Relaxed structures from a DFT study of interstitial C near the interface of Al2O3 on 4H-SiC(0001)

They can include metastable forms and reference structures, such as a clean host or a free molecule. Learned potentials proposed many of the starting structures, and made any amorphous part.

A periodic cell (Al50C76H4O81Si75, charge +2), relaxed in r2SCAN:
286
Lattice="11.0974 0 0 -0.4268 11.0892 0 0.2194 0.2714 24.2736" pbc="T T T"
C 8.157 0.783 0.126
C 10.303 3.06 0.22
C 7.292 3.731 0.216
C 4.255 4.422 0.18
C 6.461 6.64 0.23
C 0.423 8.185 0.234
C 5.566 9.615 0.179
C 0.037 0.078 0.3
C 5.151 1.497 0.316
C 3.405 7.491 0.26
C 8.666 8.899 0.254
C 2.562 10.458 0.297
C 2.186 2.318 0.389
C 1.269 5.211 0.379
C 9.438 5.96 0.43
Si 6.464 0.249 0.807
Si 8.585 2.504 0.795
Si 5.585 3.251 0.84
Si 4.717 6.171 0.764
Si 6.873 8.384 0.785
Si 0.435 1.824 0.896
Si 7.708 5.432 0.905
Si 1.688 6.989 0.875
Si 3.903 9.185 0.894
Si 0.851 9.882 0.898
Si 8.981 10.667 0.856
Si 3.47 1.054 0.988
Si 2.615 4.034 1.014
Si 9.892 7.677 0.998
Si 10.683 4.718 1.053
C 6.453 0.275 2.727
C 8.586 2.499 2.728
C 5.585 3.246 2.749
C 4.717 6.205 2.705
C 6.894 8.419 2.709
C 3.456 1.036 2.832
C 0.476 1.782 2.789
C 7.717 5.45 2.791
C 1.737 6.943 2.78
C 9.866 7.684 2.849
C 3.873 9.179 2.772
C 0.897 9.904 2.787
C 9.009 10.645 2.757
C 2.602 4.003 2.857
C 10.704 4.718 2.885
Si 1.741 0.536 3.426
Si 9.856 1.279 3.397
Si 6.878 2.006 3.362
Si 3.898 2.765 3.437
Si 8.983 4.212 3.431
Si 6.003 4.973 3.382
Si 3.032 5.736 3.42
Si 8.145 7.183 3.405
Si 5.172 7.925 3.352
Si 2.172 8.667 3.414
Si 10.284 9.418 3.423
Si 7.303 10.141 3.375
Si 4.329 10.887 3.41
Si 0.895 3.487 3.468
Si 0.046 6.453 3.464
C 1.752 0.527 5.32
C 9.867 1.271 5.302
C 6.876 2.004 5.274
C 3.891 2.749 5.322
C 0.903 3.48 5.347
C 9.002 4.219 5.319
C 6.012 4.97 5.284
C 3.034 5.715 5.318
C 0.05 6.444 5.344
C 8.152 7.189 5.299
C 5.17 7.924 5.268
C 2.18 8.66 5.314
C 10.292 9.411 5.314
C 7.305 10.138 5.282
C 4.318 10.88 5.302
Si 6.453 0.28 5.907
Si 3.462 1.02 5.931
Si 0.475 1.753 5.95
Si 8.579 2.494 5.917
Si 5.604 3.242 5.908
Si 2.612 3.983 5.941
Si 10.714 4.713 5.949
Si 7.724 5.464 5.908
Si 4.746 6.204 5.914
Si 9.861 7.683 5.931
Si 6.873 8.417 5.912
Si 3.894 9.153 5.918
Si 0.902 9.889 5.94
Si 9.009 10.636 5.923
Si 1.756 6.937 5.952
C 6.448 0.273 7.801
C 3.464 1.015 7.826
C 0.487 1.745 7.849
C 8.584 2.49 7.809
C 5.61 3.241 7.799
C 2.616 3.972 7.834
C 10.722 4.707 7.841
C 7.743 5.468 7.79
C 4.751 6.199 7.808
C 1.758 6.922 7.849
C 9.869 7.68 7.819
C 6.873 8.412 7.808
C 3.893 9.15 7.822
C 0.909 9.874 7.836
C 9.014 10.63 7.819
Si 8.145 0.763 8.424
Si 5.176 1.511 8.423
Si 10.291 2.974 8.447
Si 7.321 3.754 8.404
Si 4.328 4.472 8.422
Si 9.445 5.959 8.441
Si 6.464 6.681 8.434
Si 3.471 7.423 8.443
Si 8.578 8.9 8.44
Si 2.201 2.249 8.471
Si 1.335 5.19 8.47
Si 0.474 8.152 8.471
Si 5.602 9.64 8.45
Si 2.61 10.38 8.458
Si 10.731 11.1 8.46
C 8.129 0.754 10.325
C 5.178 1.525 10.311
C 10.281 2.958 10.345
C 7.335 3.775 10.293
C 4.337 4.466 10.322
C 9.464 5.968 10.326
C 6.476 6.668 10.326
C 3.47 7.411 10.349
C 8.571 8.898 10.33
C 2.216 2.252 10.409
C 1.343 5.164 10.399
C 0.482 8.128 10.396
C 5.598 9.634 10.375
C 2.614 10.377 10.371
C 10.737 11.076 10.371
Si 8.543 2.483 10.846
Si 5.648 3.253 10.838
Si 0.487 1.732 10.936
Si 4.78 6.189 10.926
Si 3.896 9.13 10.924
Si 8.989 10.617 10.895
Si 6.422 0.283 10.969
Si 3.493 1.013 10.997
Si 2.66 3.978 10.981
Si 10.7 4.699 10.966
Si 7.787 5.489 10.981
Si 1.77 6.881 10.953
Si 9.846 7.683 10.98
Si 6.869 8.379 10.988
Si 0.923 9.841 11.012
H 0.534 1.674 12.409
H 4.761 6.162 12.423
O 8.322 2.496 12.499
O 5.74 3.305 12.514
O 8.979 10.655 12.544
O 6.216 0.368 12.618
O 10.562 4.676 12.564
O 1.923 6.847 12.632
O 6.848 8.182 12.59
O 3.807 9.182 12.62
O 3.611 0.961 12.663
O 2.902 4.099 12.698
O 8.006 5.571 12.653
O 9.672 7.841 12.662
O 0.97 9.598 12.688
Al 4.28 10.807 13.406
Al 9.137 4.101 13.479
Al 2.282 8.465 13.529
Al 4.381 3.466 13.595
Al 8.031 7.334 13.557
Al 9.518 0.963 13.725
Al 6.917 2.33 13.725
Al 9.915 9.361 13.717
O 10.185 2.556 13.938
Al 2.535 5.56 13.957
O 10.426 11.058 14.362
O 7.945 1.008 14.592
O 5.224 2.242 14.626
O 7.693 3.764 14.602
O 8.467 8.907 14.629
O 2.648 10.043 14.622
O 1.755 2.091 14.663
O 4.055 4.712 14.81
O 2.853 7.198 14.768
O 0.213 8.745 14.945
Al 0.853 10.399 14.857
C 2.729 1.658 15.043
Al 0.065 3.377 15.03
O 1.316 4.713 15.026
O 9.965 4.816 15.146
O 5.043 10.663 15.135
O 7.749 6.679 15.232
Al 7.872 5.026 15.849
Al 6.671 11.216 15.804
Al 0.151 5.584 16.146
Al 3.775 9.697 16.115
Al 4.747 1.433 16.157
Al 8.047 8.354 16.252
Al 4.498 4.519 16.518
Al 2.839 7.259 16.538
O 10.846 2.515 16.569
O 0.577 10.841 16.59
O 6.301 4.417 16.835
O 1 6.946 16.756
O 4.508 8.102 16.824
Al 0.274 8.578 16.789
O 6.392 1.432 16.876
O 2.26 8.972 16.899
O 7.295 10.018 16.907
O 3.462 11.208 17.049
O 4.067 2.855 17.101
O 9.59 8.357 17.211
O 9.003 5.219 17.311
O 3.289 5.635 17.332
Al 0.184 1.103 17.573
O 0.407 4.731 17.73
O 7.196 7.447 17.68
Al 6.816 2.923 17.801
Al 10.029 3.676 17.817
Al 1.884 10.565 17.85
O 8.52 2.755 18.161
O 1.839 1.236 18.327
Al 5.568 7.833 18.254
Al 8.663 6.636 18.364
Al 1.937 5.226 18.502
O 9.616 11.253 18.489
Al 3.319 2.18 18.575
O 0.503 9.125 18.601
Al 7.061 10.348 18.699
O 5.476 9.537 18.902
O 10.7 2.562 19.146
Al 9.843 9.19 19.073
O 2.441 3.613 19.244
Al 9.129 1.485 19.403
O 6.101 3.51 19.398
O 2.592 10.112 19.379
O 7.365 0.867 19.499
O 4.597 1.231 19.479
O 5.311 6.513 19.541
O 9.819 7.33 19.497
O 8.106 9.31 19.617
O 8.112 5.591 19.723
O 1.678 6.508 19.723
Al 4.236 10.502 19.707
Al 1.735 8.483 19.846
Al 6.457 5.185 19.956
Al 1.043 2.852 20.095
Al 5.841 2.115 20.524
O 3.376 8.231 20.566
Al 9.402 6.314 20.946
O 10.145 9.803 20.884
O 1.505 1.38 21.029
Al 4.366 6.963 21.109
O 9.598 1.24 21.195
O 0.648 4.194 21.156
Al 8.496 9.209 21.428
Al 11.126 0.314 21.502
Al 1.472 5.833 21.459
O 1.312 9.092 21.535
O 4.482 10.385 21.462
O 4.374 2.583 21.623
O 3.385 5.509 21.61
O 8.254 7.424 21.735
O 7.167 2.36 21.8
O 6.441 5.179 21.783
O 10.996 6.843 21.775
O 5.706 7.924 21.866
O 9.228 4.696 21.998
O 7.259 10.401 21.962
Al 2.983 9.366 22.061
Al 2.941 1.452 22.152
Al 8.244 0.98 22.391
Al 7.635 3.98 22.528
Al 5.741 9.643 22.489
Al 3.886 4.092 22.633
Al 6.853 6.813 22.581
Al 0.001 8.484 22.6
Al 10.821 4.187 22.726
O 2.707 10.966 23.045
O 0.373 0.392 23.148
O 3.469 8.017 23.092
O 9.387 9.166 23.104
O 2.558 2.831 23.186
O 1.214 5.235 23.22
H 5.343 1.758 23.495
H 9.709 6.276 23.616

A periodic cell (Al50C76H4O81Si75, charge +2), relaxed in r2SCAN:
286
Lattice="11.0974 0 0 -0.4268 11.0892 0 0.2194 0.2714 24.2736" pbc="T T T"
C 8.155 0.796 0.126
C 10.299 3.076 0.232
C 7.287 3.742 0.231
C 4.25 4.434 0.189
C 6.46 6.652 0.237
C 0.417 8.205 0.216
C 5.565 9.628 0.187
C 0.035 0.09 0.299
C 5.145 1.511 0.323
C 3.404 7.503 0.266
C 8.658 8.913 0.26
C 2.561 10.471 0.299
C 2.182 2.333 0.393
C 1.264 5.232 0.396
C 9.432 5.974 0.438
Si 6.46 0.264 0.81
Si 8.579 2.516 0.804
Si 5.578 3.263 0.85
Si 4.713 6.183 0.769
Si 6.868 8.396 0.797
Si 0.428 1.836 0.899
Si 7.703 5.444 0.916
Si 1.679 7.011 0.875
Si 3.899 9.199 0.899
Si 0.845 9.894 0.896
Si 8.975 10.68 0.859
Si 3.463 1.067 0.994
Si 2.608 4.049 1.02
Si 9.889 7.694 0.992
Si 10.675 4.735 1.066
C 6.437 0.288 2.733
C 8.568 2.511 2.739
C 4.703 6.216 2.712
C 6.877 8.431 2.721
C 3.438 1.049 2.838
C 0.457 1.794 2.794
C 5.569 3.258 2.76
C 7.7 5.461 2.802
C 1.718 6.959 2.784
C 9.85 7.698 2.849
C 3.857 9.192 2.777
C 0.88 9.917 2.789
C 8.991 10.659 2.763
C 2.584 4.015 2.865
C 10.684 4.73 2.897
Si 1.721 0.548 3.429
Si 9.835 1.291 3.405
Si 6.859 2.018 3.373
Si 3.879 2.778 3.444
Si 8.963 4.223 3.443
Si 5.985 4.984 3.392
Si 3.013 5.75 3.422
Si 8.129 7.194 3.412
Si 5.154 7.937 3.359
Si 2.152 8.681 3.416
Si 10.264 9.431 3.427
Si 7.284 10.153 3.383
Si 4.311 10.899 3.415
Si 0.875 3.5 3.473
Si 0.026 6.468 3.467
C 1.72 0.541 5.325
C 9.832 1.284 5.312
C 6.846 2.014 5.288
C 3.863 2.762 5.331
C 8.97 4.228 5.333
C 5.984 4.978 5.296
C 3.006 5.73 5.32
C 0.017 6.455 5.348
C 8.124 7.196 5.309
C 5.142 7.934 5.274
C 2.149 8.673 5.315
C 10.26 9.424 5.322
C 7.273 10.149 5.293
C 4.288 10.892 5.31
C 0.873 3.494 5.352
Si 6.42 0.291 5.921
Si 3.431 1.033 5.933
Si 8.543 2.505 5.937
Si 5.574 3.251 5.924
Si 2.582 3.999 5.943
Si 7.692 5.471 5.926
Si 4.717 6.213 5.92
Si 1.722 6.949 5.949
Si 9.83 7.694 5.939
Si 6.843 8.425 5.917
Si 3.861 9.162 5.919
Si 0.87 9.901 5.941
Si 8.973 10.649 5.933
Si 0.439 1.768 5.95
Si 10.68 4.725 5.957
C 6.401 0.283 7.822
C 3.42 1.029 7.833
C 0.438 1.761 7.847
C 8.532 2.501 7.837
C 5.569 3.246 7.821
C 2.577 3.992 7.836
C 10.677 4.717 7.85
C 7.699 5.471 7.814
C 4.716 6.205 7.813
C 1.712 6.933 7.841
C 9.828 7.69 7.828
C 6.836 8.417 7.812
C 3.85 9.155 7.823
C 0.868 9.888 7.839
C 8.965 10.644 7.832
Si 5.128 1.523 8.444
Si 2.147 2.272 8.45
Si 7.269 3.763 8.45
Si 4.291 4.481 8.437
Si 3.423 7.419 8.434
Si 8.537 8.91 8.449
Si 5.561 9.638 8.447
Si 2.571 10.39 8.448
Si 8.094 0.774 8.456
Si 10.239 2.987 8.46
Si 1.288 5.208 8.472
Si 9.4 5.968 8.456
Si 6.423 6.691 8.452
Si 0.435 8.162 8.473
Si 10.684 11.115 8.454
C 4.294 4.473 10.332
C 9.415 5.979 10.34
C 3.408 7.396 10.322
C 8.527 8.909 10.34
C 8.052 0.76 10.373
C 5.104 1.527 10.363
C 2.146 2.286 10.377
C 10.216 2.968 10.364
C 7.264 3.779 10.358
C 1.284 5.186 10.392
C 6.43 6.678 10.351
C 0.442 8.149 10.398
C 5.544 9.614 10.354
C 2.572 10.387 10.381
C 10.685 11.095 10.355
Si 3.391 1.036 10.909
Si 0.428 1.747 10.917
Si 8.479 2.494 10.906
Si 5.574 3.261 10.932
Si 4.726 6.198 10.937
Si 3.846 9.095 10.897
Si 8.941 10.629 10.909
Si 6.328 0.243 10.984
Si 2.607 4.02 10.976
Si 10.65 4.713 10.976
Si 7.741 5.505 11.027
Si 1.718 6.895 10.976
Si 9.81 7.696 10.983
Si 6.829 8.387 11.002
Si 0.872 9.866 10.992
H 0.548 1.661 12.393
H 4.693 6.191 12.43
O 6.02 0.207 12.616
O 8.285 2.524 12.565
O 5.577 3.215 12.612
O 10.528 4.683 12.572
O 6.827 8.244 12.62
O 3.785 9 12.562
O 8.989 10.674 12.552
O 3.307 1.207 12.72
O 2.844 4.152 12.652
O 7.967 5.623 12.686
O 1.845 6.857 12.653
O 9.679 7.861 12.658
O 0.961 9.715 12.661
Al 9.193 4.079 13.575
Al 8.028 7.36 13.575
Al 4.551 10.254 13.572
C 2.393 1.182 13.734
Al 4.096 3.191 13.697
Al 2.136 8.404 13.656
Al 9.979 9.377 13.716
Al 9.508 0.954 13.766
Al 6.859 2.407 13.819
O 10.261 2.522 13.948
Al 2.612 5.531 13.938
O 2.486 2.236 14.436
O 10.361 11.021 14.449
O 7.908 1.02 14.584
O 8.547 8.884 14.635
O 2.919 9.94 14.574
Al 0.999 10.641 14.591
O 5.186 2.072 14.686
O 7.705 3.787 14.659
O 4.072 4.618 14.798
O 2.923 7.133 14.77
O 0.494 8.812 14.786
Al 0.233 3.318 15.01
O 1.397 4.705 15.011
O 10.062 4.745 15.167
O 5.334 10.263 15.184
O 7.759 6.698 15.258
Al 6.746 11.174 15.836
Al 7.791 5.055 15.896
Al 0.234 5.579 16.094
Al 3.912 9.598 16.142
Al 4.799 1.493 16.287
Al 8.149 8.384 16.282
Al 4.473 4.497 16.51
Al 2.875 7.212 16.54
O 0.698 10.762 16.487
O 10.983 2.475 16.558
O 1.012 6.993 16.671
Al 0.404 8.696 16.673
O 6.443 1.395 16.91
O 6.279 4.4 16.855
O 4.574 7.994 16.875
O 2.373 8.94 16.894
O 3.537 11.184 16.927
O 7.44 10.041 16.955
O 9.726 8.487 17.146
O 4.076 2.857 17.169
O 8.965 5.174 17.302
O 3.277 5.598 17.343
Al 0.286 0.998 17.448
O 0.421 4.763 17.698
O 7.292 7.46 17.714
Al 6.869 2.909 17.816
Al 10.079 3.653 17.753
Al 1.987 10.552 17.79
O 8.576 2.704 18.06
O 1.891 1.186 18.281
Al 5.645 7.813 18.283
Al 8.672 6.537 18.391
Al 1.935 5.218 18.518
O 9.731 11.287 18.48
Al 3.304 2.184 18.627
O 0.591 9.139 18.583
Al 7.141 10.363 18.715
O 5.555 9.539 18.898
Al 9.923 9.139 19.008
O 10.67 2.675 19.203
O 2.417 3.606 19.272
O 2.69 10.108 19.324
Al 9.209 1.505 19.369
O 6.157 3.497 19.411
O 9.846 7.293 19.447
O 7.432 0.884 19.499
O 4.634 1.23 19.475
O 5.367 6.503 19.564
O 8.203 9.334 19.613
O 1.712 6.517 19.727
Al 4.311 10.497 19.715
O 8.146 5.542 19.761
Al 1.807 8.503 19.817
Al 6.485 5.164 19.988
Al 1.012 2.889 20.139
Al 5.869 2.116 20.535
O 3.438 8.241 20.558
Al 9.438 6.317 20.948
O 10.214 9.749 20.93
O 1.521 1.393 21.02
Al 4.401 6.962 21.12
O 9.632 1.213 21.184
O 0.663 4.235 21.192
Al 8.528 9.215 21.419
Al 11.157 0.302 21.491
Al 1.488 5.868 21.472
O 1.376 9.105 21.511
O 4.52 10.398 21.471
O 4.385 2.592 21.621
O 3.404 5.521 21.621
O 8.274 7.428 21.713
O 7.189 2.364 21.812
O 6.455 5.181 21.807
O 11.012 6.877 21.765
O 5.734 7.932 21.879
O 9.241 4.715 22.027
O 7.279 10.403 21.95
Al 3.026 9.374 22.06
Al 2.951 1.462 22.154
Al 8.273 0.98 22.38
Al 7.652 3.984 22.547
Al 0.005 8.548 22.548
Al 5.772 9.649 22.501
Al 3.893 4.102 22.64
Al 6.883 6.822 22.589
Al 10.831 4.218 22.751
O 2.728 10.976 23.045
O 0.389 0.386 23.145
O 3.486 8.023 23.096
O 9.371 9.178 23.114
O 2.563 2.841 23.188
O 1.217 5.267 23.239
H 5.338 1.772 23.503
H 9.702 6.291 23.624

A periodic cell (Al50C76H4O81Si75), relaxed in r2SCAN:
286
Lattice="11.0974 0 0 -0.4268 11.0892 0 0.2194 0.2714 24.2736" pbc="T T T"
C 8.153 0.778 0.122
C 10.298 3.057 0.225
C 7.287 3.726 0.217
C 4.254 4.417 0.178
C 6.457 6.635 0.225
C 0.409 8.18 0.224
C 5.56 9.609 0.173
C 0.029 0.071 0.293
C 5.148 1.496 0.315
C 3.402 7.494 0.263
C 8.653 8.892 0.262
C 2.559 10.455 0.274
C 2.185 2.314 0.377
C 1.265 5.209 0.375
C 9.432 5.957 0.431
Si 6.46 0.245 0.801
Si 8.58 2.5 0.794
Si 5.581 3.249 0.843
Si 4.712 6.17 0.762
Si 6.864 8.381 0.786
Si 0.432 1.819 0.888
Si 7.703 5.429 0.903
Si 1.68 6.991 0.864
Si 3.897 9.187 0.89
Si 0.846 9.877 0.881
Si 8.974 10.663 0.856
Si 3.464 1.05 0.978
Si 2.612 4.031 1.004
Si 9.886 7.676 0.998
Si 10.679 4.717 1.052
C 6.448 0.277 2.724
C 8.579 2.502 2.729
C 4.713 6.207 2.705
C 6.885 8.42 2.711
C 3.451 1.038 2.824
C 0.47 1.785 2.783
C 5.581 3.249 2.751
C 2.597 4.004 2.85
C 7.711 5.452 2.791
C 1.73 6.946 2.774
C 9.859 7.686 2.849
C 3.868 9.185 2.769
C 0.892 9.907 2.775
C 9.002 10.649 2.757
C 10.697 4.721 2.884
Si 1.736 0.539 3.421
Si 9.849 1.284 3.398
Si 6.872 2.009 3.367
Si 3.893 2.768 3.436
Si 8.976 4.215 3.435
Si 5.997 4.976 3.387
Si 3.027 5.739 3.416
Si 8.138 7.185 3.409
Si 5.165 7.93 3.354
Si 2.166 8.673 3.408
Si 10.279 9.423 3.42
Si 7.296 10.144 3.378
Si 4.323 10.891 3.41
Si 0.89 3.492 3.465
Si 0.04 6.458 3.462
C 1.745 0.539 5.313
C 9.858 1.284 5.301
C 6.869 2.012 5.278
C 3.887 2.759 5.32
C 0.897 3.492 5.341
C 8.992 4.227 5.322
C 6.006 4.978 5.287
C 3.03 5.725 5.311
C 0.042 6.454 5.339
C 8.143 7.194 5.301
C 5.163 7.933 5.267
C 2.173 8.671 5.303
C 10.284 9.423 5.309
C 7.296 10.146 5.282
C 4.312 10.891 5.301
Si 6.446 0.289 5.918
Si 3.457 1.032 5.934
Si 0.468 1.767 5.949
Si 8.568 2.504 5.932
Si 5.6 3.251 5.922
Si 2.607 3.993 5.942
Si 7.715 5.47 5.925
Si 4.739 6.214 5.921
Si 1.75 6.949 5.946
Si 9.852 7.694 5.932
Si 6.865 8.425 5.92
Si 3.885 9.163 5.92
Si 0.895 9.902 5.936
Si 9 10.648 5.926
Si 10.705 4.724 5.951
C 6.439 0.285 7.806
C 3.459 1.033 7.821
C 0.478 1.766 7.838
C 8.569 2.505 7.822
C 5.606 3.255 7.81
C 2.611 3.989 7.828
C 10.711 4.724 7.835
C 7.731 5.476 7.807
C 4.746 6.214 7.809
C 1.751 6.94 7.829
C 9.858 7.698 7.812
C 6.867 8.425 7.81
C 3.883 9.163 7.815
C 0.901 9.894 7.822
C 9.002 10.65 7.814
Si 8.134 0.778 8.45
Si 5.17 1.527 8.442
Si 4.324 4.487 8.436
Si 9.435 5.979 8.449
Si 3.46 7.436 8.447
Si 8.572 8.924 8.449
Si 2.193 2.265 8.472
Si 10.278 2.991 8.454
Si 7.31 3.767 8.454
Si 1.327 5.213 8.461
Si 6.457 6.698 8.456
Si 0.468 8.169 8.459
Si 5.591 9.649 8.458
Si 2.604 10.401 8.458
Si 10.719 11.123 8.451
C 8.112 0.772 10.348
C 5.173 1.54 10.321
C 10.266 2.981 10.343
C 4.329 4.485 10.322
C 9.456 5.999 10.322
C 6.47 6.692 10.348
C 3.453 7.425 10.339
C 8.57 8.934 10.332
C 10.726 11.111 10.342
C 2.206 2.274 10.399
C 7.322 3.791 10.363
C 1.331 5.199 10.364
C 0.478 8.158 10.36
C 5.581 9.636 10.36
C 2.605 10.406 10.359
Si 0.475 1.758 10.928
Si 8.539 2.495 10.913
Si 5.619 3.268 10.91
Si 10.697 4.729 10.947
Si 4.764 6.21 10.941
Si 3.873 9.141 10.938
Si 8.991 10.656 10.925
Si 6.397 0.272 10.998
Si 3.491 1.036 11.006
Si 2.638 4.012 10.963
Si 7.79 5.527 11.03
Si 1.752 6.913 10.961
Si 9.853 7.72 10.978
Si 6.869 8.412 11.003
Si 0.908 9.875 10.975
H 0.499 1.705 12.405
H 4.732 6.197 12.431
O 10.613 4.716 12.534
O 6.165 0.257 12.62
O 8.388 2.444 12.569
O 5.622 3.277 12.572
O 2.823 4.12 12.639
O 1.846 6.883 12.63
O 9.737 7.914 12.638
O 6.905 8.264 12.603
O 3.744 9.184 12.593
O 0.891 9.675 12.629
O 9.067 10.753 12.567
O 3.631 1.032 12.674
O 8.044 5.671 12.675
Al 4.232 10.749 13.461
Al 9.301 4.267 13.628
Al 8.109 7.445 13.586
Al 4.111 3.171 13.651
Al 2.079 8.482 13.658
Al 10.104 9.488 13.691
Al 9.535 1.111 13.765
Al 6.909 2.468 13.814
Al 2.536 5.534 13.927
O 10.272 2.719 14.099
O 10.47 11.199 14.436
O 7.953 1.09 14.645
O 2.335 2.412 14.622
O 7.75 3.857 14.608
O 8.678 8.931 14.639
O 2.765 9.946 14.636
O 5.272 2.231 14.676
O 3.988 4.64 14.751
O 2.823 7.145 14.758
O 1.218 4.712 14.943
O 0.444 8.888 14.851
Al 0.621 3.013 14.978
O 9.736 5.348 15.035
Al 1.004 10.724 14.97
C 2.67 1.253 15.13
O 7.566 6.861 15.25
O 5.071 10.622 15.17
Al 7.065 0.189 15.824
Al 7.893 5.189 15.776
Al 0.08 5.591 16.005
Al 4.585 1.344 16.093
Al 3.828 9.623 16.144
Al 8.095 8.419 16.241
Al 4.457 4.457 16.442
Al 2.813 7.197 16.516
O 11.033 2.421 16.562
O 0.939 6.947 16.665
Al 0.326 8.64 16.727
O 0.513 10.63 16.735
O 6.253 4.447 16.793
O 4.534 8.012 16.815
O 6.297 1.413 16.902
O 7.308 10.046 16.899
O 2.304 8.894 16.961
O 4.038 2.827 17.111
O 9.642 8.447 17.196
O 3.532 11.062 17.203
O 8.92 5.121 17.315
O 3.236 5.58 17.296
Al 0.216 0.992 17.584
O 0.344 4.723 17.62
Al 6.798 2.94 17.683
Al 10.032 3.597 17.72
O 7.257 7.46 17.73
Al 1.917 10.468 17.928
O 8.515 2.648 18.043
Al 5.596 7.783 18.227
O 1.852 1.156 18.344
Al 1.869 5.18 18.427
Al 8.639 6.527 18.37
O 9.628 11.237 18.537
Al 3.304 2.156 18.557
O 0.533 9.036 18.666
Al 7.068 10.322 18.693
O 5.495 9.485 18.904
Al 9.858 9.107 19.029
O 10.65 2.589 19.155
O 2.378 3.58 19.212
Al 9.118 1.473 19.378
O 6.145 3.465 19.361
O 7.349 0.834 19.542
O 4.574 1.224 19.506
O 5.333 6.457 19.523
O 9.794 7.266 19.466
O 2.584 10.073 19.492
O 8.136 9.312 19.625
Al 4.245 10.502 19.643
O 1.65 6.43 19.703
O 8.118 5.518 19.756
Al 6.459 5.121 19.938
Al 1.733 8.401 19.863
Al 1.008 2.829 20.088
Al 5.896 2.061 20.465
O 3.366 8.133 20.567
Al 9.4 6.279 20.937
O 10.171 9.732 20.933
O 1.494 1.365 21.029
Al 4.395 6.896 21.068
O 9.598 1.201 21.186
O 0.642 4.157 21.177
Al 1.474 5.792 21.436
Al 8.495 9.186 21.419
O 4.498 10.336 21.421
Al 11.125 0.28 21.488
O 4.408 2.57 21.619
O 3.393 5.472 21.609
O 1.332 9.02 21.558
O 8.257 7.396 21.727
O 7.18 2.339 21.799
O 6.427 5.147 21.781
O 10.985 6.81 21.764
O 5.707 7.883 21.852
O 9.221 4.675 22.018
Al 3.004 9.338 22.01
O 7.258 10.37 21.975
Al 2.969 1.44 22.111
Al 8.247 0.953 22.378
Al 7.629 3.955 22.525
Al 5.732 9.608 22.474
Al 3.912 4.064 22.622
Al 6.855 6.785 22.571
Al -0.024 8.475 22.569
Al 10.817 4.177 22.731
O 2.724 10.955 23.02
O 0.35 0.371 23.142
O 3.5 8.041 23.106
O 9.36 9.138 23.12
O 2.578 2.807 23.175
O 1.21 5.225 23.22
H 5.343 1.761 23.494
H 9.705 6.274 23.617
